First-principles data

crystal & space group & case & method & remark & result \\
\hline
Ba2H3Br & P-3m1 & - & r2SCAN meta-GGA & - & calculated band gap E_g 2.65 eV \\
α-strontium phosphate & R-3m, no. 166 & hole transport & HSE06 + SOC & - & maximum S²σ/τ at 300 K 14 ×10¹⁰ W/(m K² s); maximum S²σ/τ at 600 K 26 ×10¹⁰ W/(m K² s); maximum S²σ/τ at 900 K 28 ×10¹⁰ W/(m K² s) \\
hexagonal BeCrEr3S7 & P6_3, no. 173 & - & r2SCAN meta-GGA & - & S c-axis RMS displacement at 298 K 0.081 Å; u_rms,⊥c(S, 298 K) 0.087 Å \\
tetragonal Ba2O5Sc2 & P4/mmm, no. 123 & absolute temperature 300 K & r2SCAN meta-GGA & - & heat-carrier mean free path (median) 3.5 nm; median heat-carrier speed 2.9 km s⁻¹; median lifetime of the phonons responsible for heat conduction 1.7 ps \\
Mg2NiO3 & C2/m & - & r2SCAN+U & without LO-TO splitting & highest phonon wavenumber at q = 0 (without LO–TO splitting) 575 1/cm \\
cubic Cs4F3H & Pm-3m, no. 221 & - & r2SCAN+rVV10 & - & average frequency weighted by the Cs partial VDOS 58 1/cm; average frequency weighted by the H partial VDOS 655 1/cm; average frequency weighted by the F partial VDOS 151 1/cm \\
orthorhombic As2Rb2Si & Ibam, no. 72 & CB electrons & r2SCAN + SOC & - & highest power factor normalised by the relaxation time at 300 K with a Seebeck coefficient of magnitude no less than 100 microvolts per K 14 ×10¹⁰ W/(m K² s) \\
rhombohedral Al3CoO6 & R3, no. 146 & - & r2SCAN+U & - & conduction-band Fröhlich electron–phonon coupling constant 3.51; E_b (electron polaron) 363 meV; effective mass of the electron polaron 9.1 m_0; average longitudinal optical (LO) phonon energy 98 meV \\